{"compound": "SiH3 adsorbed on Co/Si-terminated CoSi2(110)", "system": "periodic surface cell of 1.21 square nanometres", "method": "r2SCAN+rVV10//rev-vdW-DF2", "remark": "not checked against measurements", "mean formation energy per adsorbate (0.8 per nm², against SiH4(g) and H2(g)) [eV]": -1.23, "mean formation energy per adsorbate (2.5 per nm², against SiH4(g) and H2(g)) [eV]": -1.26, "mean formation energy per adsorbate (3.3 per nm², against SiH4(g) and H2(g)) [eV]": -1.27, "mean formation energy per adsorbate (4.1 per nm², against SiH4(g) and H2(g)) [eV]": -1.29, "mean formation energy per adsorbate (4.9 per nm², against SiH4(g) and H2(g)) [eV]": -1.31, "mean formation energy per adsorbate (5.8 per nm², against SiH4(g) and H2(g)) [eV]": -1.10}
{"compound": "In-Zn-O in the amorphous phase (In:Zn at. ratio 1:2)", "system": "Zn atom (bonded to 4 O; 3.32 Å from the defect) at an O vacancy (charge 0; the missing O was bonded to 1 In and 3 Zn; nearest metals In at 1.9 Å, Zn at 2.0 Å, Zn at 2.5 Å, Zn at 2.6 Å and Zn at 3.3 Å)", "method": "LAK on r2SCAN geometries", "remark": "such values missed their lab check; a learned potential made the glass; the structure isn't a minimum in HSE06; includes a lasting rearrangement of the glass; the sign means little, as η is near 1", "quadrupole coupling C_Q of ⁶⁷Zn [MHz]": -10.8}
{"compound": "amorphous InGaZnO4 quenched at 270 K/ps", "system": "In atom (with a share of the trapped electrons; neighbours O at 2.06, 2.42 and 2.43 Å; nearest metal Zn at 3.14 Å; 2.84 Å from the defect) at interstitial H (charge -1; as a hydroxyl; nearest metals In at 2.6 Å, In at 2.7 Å, Ga at 2.8 Å, In at 2.8 Å and In at 3.0 Å)", "method": "HSE06 ΔSCF on r2SCAN geometries", "remark": "not checked against measurements; a learned potential made the glass; metals trap two of the electrons, and in HSE06 such forms are almost never as stable as charge +1; includes a lasting rearrangement of the glass; without the cell's charged background, about 0.2 eV higher per unit of positive charge", "core-level In 3d binding-energy shift (relative to its element's mean in the defect-free film) [eV]": -0.55}
{"compound": "gaseous MnCp2", "system": "name: bis(cyclopentadienyl)manganese", "method": "r2SCAN-D4//ωB97X-D3(BJ)", "remark": "a ground state's spin is unsure", "electronic energy of the sextet relative to the doublet [eV]": 0.24}
{"compound": "a-Al2O3 with an OH site density of 7.2 sites/nm²", "system": "reaction OH* + aniline → NHPh* + H2O, 1.11 nm² periodic slab model", "method": "HSE06-D3(BJ)//r2SCAN+rVV10", "remark": "not checked against measurements; one patch of a glass that a learned potential made; the slab has a lower form", "reaction energy (from the separated reactants to the adsorbed products) [eV]": -0.44, "reaction energy (from the separated reactants to the separated products) [eV]": 0.16, "desorption energy of the gaseous product [eV]": 0.60}
{"compound": "In-Zn-O in the amorphous phase (In:Zn at. ratio 1:1)", "system": "O atom (bonded to 2 In and 2 Zn; 2.92 Å from the defect) at interstitial H (charge -1; as H on metal; nearest metals Zn at 1.7 Å, In at 1.8 Å, Zn at 2.7 Å, Zn at 2.8 Å and Zn at 2.8 Å)", "method": "r²SCAN", "remark": "not checked against measurements; a learned potential made the glass; usually not the lowest form at this charge; without the cell's charged background, about 0.2 eV higher per unit of positive charge; with the core hole its sign may differ", "initial-state O 1s binding-energy shift (relative to its element's mean in the defect-free film) [eV]": -0.05, "initial-state O 1s binding-energy shift (relative to the same atom without the defect) [eV]": -0.15}
{"compound": "clean Ru(0001)", "system": "reaction Ti(NMe2)4 → C8H23N4Ti* + H* (by C-H scission; Ti(NMe2)4 = tetrakis(dimethylamido)titanium) at a full inhibitor layer of bis(dimethylamino)dimethylsilane (bound by SiMe2(NMe2)2 → SiC6H17N2* + ½ H2; 1.9 per nm²), 1.57 nm² slab cell, gas phase at 10 Pa", "method": "transition-state theory on r2SCAN+rVV10", "remark": "not checked against measurements; the inhibitors move aside, over an unknown barrier; with estimated vibrations", "Arrhenius activation energy of the reaction from the adsorbed state (250 °C) [eV]": 1.02, "log10 of the prefactor of the reaction from the adsorbed state in s⁻¹ (250 °C)": 8.1, "log10 of the rate constant of the reaction from the adsorbed state in s⁻¹ (250 °C)": -1.7, "log10 of the reverse rate constant in s⁻¹ (250 °C)": 8.4, "log10 of the reaction probability per collision (250 °C)": -14.9}
{"compound": "diamond cubic elemental silicon", "system": "vanadium at an interstitial site, charge +1, spin 2, about D2d symmetry, nucleus: Si with 4 Si at 2.35 to 2.36 Å, 5.95 Å from the atom with the most spin, mean of 8 alike", "method": "HSE06", "remark": "the ground state is unsure; the isotropic part lacks core polarization", "principal ²⁹Si hyperfine value (smallest in size) [MHz]": -2.46, "principal ²⁹Si hyperfine value (middle in size) [MHz]": -2.52, "principal ²⁹Si hyperfine value (largest in size) [MHz]": -3.01}
{"compound": "thermal ALD of molybdenum by successive exposures of Mo(110) to allyl(cyclopentadienyl)molybdenum dicarbonyl, O3 and H2", "system": "doses: 10 Pa for 2 s then 100 Pa for 10 s then 100 Pa for 10 s, with 5 s purges", "method": "a mean-field microkinetic model on rev-vdW-DF2 (worse than guessing on published processes)", "remark": "this model missed its lab check; the precursor already loosens a ligand as it lands; the model has no sink for the precursor's carbon, so any that stays limits growth; no sign that the precursor is stable; saturation is unsure, as dense layers rebuild the surface; rests on which adsorbates are assumed to crowd each other; the precursor may go on decomposing, so the real window may end far lower; the film may be impure", "highest temperature of the ALD window (scanned from 50 to 400 °C) [°C]": 400}
{"compound": "dissociation of CH3I* into CH3* and I* on the Si-terminated TiSi(210) surface (lattice parameters b < c < a)", "method": "RPBE//rev-vdW-DF2", "activation barrier from the adsorbed reactant [eV]": 0.96, "energy of the transition state relative to the gas-phase reactant [eV]": 0.63}
{"compound": "interstitial Mg in a-SiN:H with 20 at.% H", "system": "q = +2 e, Fermi level in mid-gap, arithmetic mean over the global-minimum sites of the cells", "method": "PBEsol on r2SCAN geometries", "remark": "not checked against measurements; the glass is a bond-switching model; the guest binds to a flaw of the glass in some cells", "solution energy (against bulk Mg) [eV]": 0.13, "solution energy (against a free Mg atom) [eV]": -1.58}
{"compound": "monoclinic hafnium(IV) oxide", "system": "Vac_O–In_Hf pair, charge +2, spin 1/2, on the O site with 3 Hf at a mean 2.08 Å, about C1 symmetry, nucleus: Hf with 7 O at 2.06 to 2.24 Å, 3.38 Å from the atom with the most spin", "method": "DD-PBE0 on HSE06 geometries", "remark": "the isotropic part lacks core polarization", "isotropic ¹⁷⁷Hf hyperfine coupling a [MHz]": -2.67, "axial ¹⁷⁷Hf hyperfine coupling b (A∥ = a + 2b) [MHz]": -0.11}
{"compound": "cubic gallium monoarsenide", "system": "F_As defect, charge 0, atom: As with 4 Ga at 2.47 to 2.50 Å, 3.9 Å from the defect", "method": "PBEsol ΔSCF on r2SCAN geometries", "remark": "such values missed their lab check; one k-point can split like atoms by about 0.3 eV", "core-level As 3d binding-energy shift (relative to the perfect crystal) [eV]": 0.08}
{"compound": "cubic dysprosium sesquioxide (Dy2O3)", "space_group": "Ia-3", "system": "W_Dy defect, Wyckoff 8a site, 6-fold coordinated by O, mean neighbour distance 2.28 Å", "method": "DD-RSH-CAM", "highest stable charge [e]": 3, "lowest stable charge [e]": -1}
{"compound": "cubic cadmium monosulfide", "space_group": "F-43m", "system": "Ga_Cd defect", "method": "HSE06", "remark": "a further charge may be stable; this method missed its lab check", "highest stable charge [e]": 1, "lowest stable charge [e]": 0.00}
{"compound": "the 180° domain wall on (10-10) in wurtzite ZnS", "system": "the zigzag inversion boundary IDB*, at -2% biaxial strain across the polar axis", "method": "r2SCAN+rVV10", "remark": "not checked against measurements; small changes of the gap are unreliable", "calculated band gap (of a single domain, on the supercell's k-mesh) [eV]": 2.77, "calculated band gap (with the walls, on the supercell's k-mesh) [eV]": 2.82, "valence band edge relative to a single domain's [eV]": 0.00, "conduction band edge relative to a single domain's [eV]": 0.05}
{"compound": "aqueous [Au(C3H4N2)(OH)(H2O)2]²⁺", "system": "square planar, singlet, ligand bound by 1 ring N, protonated at ring N; ligand, in any protonation state: pyrazole", "method": "B3LYP-D4/C-PCM with 12 explicit outer waters", "mean bond length from Au to the ligand's ring N [Å]": 2.001, "mean bond length from Au to hydroxide [Å]": 1.951, "mean bond length from Au to water [Å]": 2.030, "number of hydrogen bonds donated to the outer waters": 6, "number of hydrogen bonds accepted from the outer waters": 1}
{"compound": "anatase polymorph of TiO2 with substitution of 2 Ti by P and 2 O by N in every 8 formula units", "system": "most stable configuration found, fully relaxed cell, P21 symmetry, ideal anatase axes with a ≤ b", "method": "PBEsol on r2SCAN+rVV10 geometries", "remark": "this method missed its lab check", "optical permittivity along a": 5.95, "optical permittivity along b": 5.95, "optical permittivity along c": 5.24}
{"compound": "SiO2 (amorphous, 4.1 surface OH per nm²)", "system": "B atom (in BCl2; bonded to 2 Cl, and to O of the surface) of the adsorbed product of the step O-H* + BCl3 → O-BCl2* + HCl, at a coverage of 0.69/nm²", "method": "PBEsol ΔSCF on r2SCAN+rVV10 geometries", "remark": "its lab check passed, but had no case like this; one small patch, and a learned potential made the glass; the surface is metastable, as it has a lower form; the product may have lower forms", "core-level B 1s binding energy (from the vacuum level of the adsorbate-free surface, calibrated to one measured line) [eV]": 199.31}
{"compound": "adlayer of tmeda on Si-terminated NiSi2(111)", "system": "1.15 nm² cell, tmeda: tetramethylethylenediamine", "method": "r2SCAN+rVV10//rev-vdW-DF2", "remark": "not checked against measurements; lies above a mixture of thinner and denser layers in rev-vdW-DF2", "mean adsorption energy per adsorbate (negative if bound) (1.7 per nm²) [eV]": -1.40}
{"compound": "thermal ALD of CuAl2 on Al-terminated θ-CuAl2(001) from [Cu(Me-amd)]2, then Al(CH3)3", "system": "doses: 10 Pa for 2 s then 100 Pa for 10 s, with 5 s purges, Me-amd: N,N'-dimethylacetamidinate", "method": "a mean-field microkinetic model on RPBE//rev-vdW-DF2 (worse than guessing on published processes)", "remark": "this model missed its lab check; growth from the precursor alone may be false; the precursor already loosens a ligand as it lands; the model has no sink for the precursor's carbon, so any that stays limits growth; saturation is unsure, as dense layers rebuild the surface; no growth of CuAl2, with solid AlN favoured; that may be false, as this functional puts deposition too far uphill; the co-reactant alone keeps depositing its own metal", "net Al growth per cycle (400 °C) [atoms/nm²]": 0.00, "net Cu growth per cycle (400 °C) [atoms/nm²]": 0.00}
{"compound": "Cu2O(100) with 5.6×10¹⁴ cm⁻² bridging OH (copper native oxide model)", "system": "reaction [C6H6N]* + HfCl4 → Cl* + [C6H6N]HfCl3 at a full inhibitor layer of aniline (bound by aniline + OH* → C6H6N* + H2O; 4.2 per nm²), 1.43 nm² slab cell, gas phase at 10 Pa", "method": "transition-state theory on HSE06-D3(BJ)//r2SCAN+rVV10", "remark": "not checked against measurements; from a constrained structure, not a true saddle; with estimated vibrations", "Arrhenius activation energy of the reaction from the adsorbed state (250 °C) [eV]": 1.53, "log10 of the rate constant of the reaction from the adsorbed state in s⁻¹ (250 °C)": -2.2, "log10 of the reaction probability per collision (250 °C)": -14.4}
{"compound": "the reaction Rh(CH2CHCH2)(CO)2(g) + 1/4 H2O(g) → Rh(s) + 11/12 CH3CHCH2(g) + 9/4 CO(g)", "method": "ωB97M-V with measured sublimation enthalpies", "remark": "this method missed its lab check", "reaction enthalpy at 298 K [eV]": -0.14}
{"compound": "wurtzite AlN", "space_group": "P63mc", "system": "Ni on Al's site, net spin 2 μB at charge +1 and 3 μB at charge 0", "method": "HSE06", "remark": "such energies were too low in their lab check", "vertical emission energy if radiative (electron capture at charge +1) [eV]": 4.87, "vertical photoionization energy (hole release from charge +1) [eV]": 0.72}
{"compound": "fragmentation of gaseous C2F3 into CF2 and CF⁻ upon electron capture", "system": "parent molecule: trifluorovinyl radical", "method": "r2SCAN-D4//ωB97X-D3(BJ)", "remark": "not checked against measurements", "thermochemical threshold energy at 0 K [eV]": 2.47}
{"compound": "Ir(acetylacetonate)3 adsorbate on the Ir(211) slab", "system": "acac: acetylacetonate", "method": "RPBE//rev-vdW-DF2", "remark": "the same calculation in rev-vdW-DF2 missed its lab check", "adsorption energy (negative if bound) [eV]": -0.34, "formation energy (against Ir(s), CH4(g), H2O(g) and H2(g)) [eV]": 19.88}
{"compound": "bare Co(0001)", "system": "bis(cyclopentadienyl)cobalt adsorbed on a full inhibitor layer of acetylacetone (enol) (bound by Hacac → C5H7O2* + ½ H2; 2.7 per nm²), 1.47 nm² cell", "method": "transition-state theory on r2SCAN+rVV10", "remark": "not checked against measurements; with estimated vibrations", "Arrhenius activation energy of molecular desorption (250 °C) [eV]": 0.51, "log10 of the prefactor of molecular desorption in s⁻¹ (250 °C)": 16.5, "log10 of the rate constant of molecular desorption in s⁻¹ (150 °C)": 10.3, "log10 of the rate constant of molecular desorption in s⁻¹ (250 °C)": 11.5, "log10 of the rate constant of molecular desorption in s⁻¹ (350 °C)": 12.3}
{"compound": "reaction Ta(CH3NCH2)(N(CH3)2)* → Ta(N(CH3)2)* + CH3NCH2* on N-terminated ε-TaN(10-11)", "method": "optB88-vdW//rev-vdW-DF2", "remark": "the same calculation in rev-vdW-DF2 missed its lab check", "activation barrier from the adsorbed reactant [eV]": 0.78}
{"compound": "gaseous PbH4", "system": "name: lead tetrahydride", "method": "r2SCAN-D4//ωB97X-D3(BJ)", "remark": "not checked against measurements", "vertical ionization energy [eV]": 10.86, "adiabatic ionization energy (the cation is in loosely held pieces) [eV]": 8.23}
{"compound": "wurtzite AlN(0001) thin-film capacitor with its top and bottom Mo(111) electrodes shorted together", "system": "single-domain slab with 8 cation planes, bcc molybdenum strained to fit it, atomically abrupt interfaces", "method": "PBEsol on r2SCAN+rVV10 geometries", "remark": "the same calculation in r2SCAN+rVV10 missed its lab check; an electrode reconstructed; includes any change in the interface's bonding", "change in the electron barrier on polarization switching (pointing away from the electrode minus toward it) [eV]": 0.01}
{"compound": "an O vacancy with added N near the interface of amorphous SiO2 on amorphous InGaZnO4", "system": "3.3 Å into the amorphous InGaZnO4 from interface 1", "method": "r²SCAN", "remark": "one site in one model; includes a wider rearrangement of the stack; a lower structure may be missing; the passivant doesn't stay bonded at the defect; an unsure charge correction; its depth differs with its charge; not checked against measurements", "passivation reaction energy (negative if exothermic) exchanging atoms with N2 molecules (Fermi level at mid-gap of amorphous InGaZnO4) [eV]": 1.68, "passivation reaction energy (negative if exothermic) from NH3, releasing 3/2 H2 (Fermi level at mid-gap of amorphous InGaZnO4) [eV]": 2.67}
{"compound": "GaF3(01-12) with an extra GaF3 formula unit", "system": "reaction Ga* + 3 F* + 3 Sn(acac)2(g) → Ga(acac)3(g) + 3 SnF(acac)(g) at the added Ga atom (originally bonded to 6 F), in-plane supercell area: 2.01 nm2", "method": "r2SCAN+rVV10", "remark": "this method missed its lab check on which materials etch", "overall reaction energy per atom removed [eV]": 1.03}